Si$_3$N$_4$(0001) (β phase) covered by NH$_2$ at 6.0 per nm² and NH at 6.0 per nm², etch step (*N)2SiF2 + H(g) → (*N)SiHF2 + *N• (H• breaking the Si-N back bond, from the Si side; once the site has reacted with 1 HF; the site also has a dative bond to *NH2), simulation cell with a 1.50 nm² cross-section parallel to the surface by RPBE//r2SCAN+rVV10 (remark: r2SCAN+rVV10 missed its lab check on barriers; a lower path may exist; semilocal DFT tends to lower or remove radicals' barriers) → activation barrier (from the adsorbed state) 0.16 eV, transition-state energy (relative to the separated reactants) 0.26 eV, reverse barrier 0.12 eV, overall barrier (largest rise from any state to a later one) 0.26 eV
H-covered Si(111), reaction SiCl4(g) + H* → SiCl3* + HCl(g) (exchange with a surface group; the two bonds swap partners) at a surface Si atom, 1.15 nm² cell by HSE06-D3(BJ)//r2SCAN+rVV10 with a ωB97M-V cluster correction (remark: not checked against measurements) → activation barrier (from the adsorbed state) 2.95 eV, transition-state energy (relative to the separated reactants) 2.56 eV, reverse barrier (from the adsorbed products) 2.34 eV, overall barrier (largest rise from any state to a later one, desorption included) 2.95 eV
amorphous SiO$_2$ with 4.1 OH/nm², reaction APTES → C9H22NO3Si* + H* (by N-H scission, opening one of the surface's Si-O bonds; APTES = (3-aminopropyl)triethoxysilane), cell footprint 1.45 nm² by ωB97M-V//r2SCAN+rVV10 (remark: r2SCAN+rVV10 missed its lab check on barriers; a lower path may exist; one patch of a glass that a learned potential made; the slab has a lower form) → activation barrier (from the adsorbed state) 1.27 eV, transition-state energy (relative to the separated reactants) -0.50 eV
otherwise hydrogen-terminated Si(001) 2x1 surface, reaction Si2H6(g) → SiH3* + SiH3* (dissociative adsorption) at neighbouring atoms of two dimers in one row (bare Ge and bare Ge), cell cross-section 2.36 nm² parallel to the surface by HSE06-D3(BJ)//r2SCAN+rVV10 (remark: r2SCAN+rVV10 missed its lab check on barriers) → activation barrier (from the adsorbed state) 0.38 eV, transition-state energy (relative to the separated reactants) -0.26 eV, reverse barrier 2.40 eV, overall barrier (largest rise from any state to a later one) 0.38 eV
aminated m-HfO$_2$(001) with 3.8 bridging NH$_2$/nm² and 3.8 bridging OH/nm², reaction NH2* + aniline → NHPh* + NH3, cell footprint 1.06 nm² by r2SCAN+rVV10 (remark: this method missed its lab check on barriers; the slab has a lower form) → activation barrier (from the adsorbed state) 0.89 eV, transition-state energy (relative to the separated reactants) -0.13 eV
H/Ge(110) surface, H-covered everywhere but the reaction site, reaction Al(CH3)3(g) → Al(CH3)2* + CH3* (dissociative adsorption) at two bonded surface atoms (bare Ge and bare Ge), cell cross-section 1.36 nm² parallel to the surface by HSE06-D3(BJ)//r2SCAN+rVV10 (remark: r2SCAN+rVV10 missed its lab check on barriers; the saddle may be that of another motion) → activation barrier (from the adsorbed state) 0.05 eV, transition-state energy (relative to the separated reactants) -0.78 eV, reverse barrier 1.33 eV, overall barrier (largest rise from any state to a later one) 0.05 eV
amorphous Al$_2$O$_3$ with 7.2 OH/nm², reaction C4H7O2* + H* → nPrCOOH at a full inhibitor layer of butanoic acid (bound by nPrCOOH + OH* → C4H7O2* + H2O; 4.5 per nm²), cell footprint 1.11 nm² by r2SCAN+rVV10 (remark: this method missed its lab check on layers' densities and losses; one patch of a glass that a learned potential made; the slab has a lower form) → activation barrier 1.27 eV, reaction energy (to the adsorbed products) 0.98 eV